DFT results

crystal & space group & functional & remark & mean atomic volume [Å³/atom] \\
\hline
Cs4RhO4 & I4/m & HSE06 & not the ground state & 25.3 \\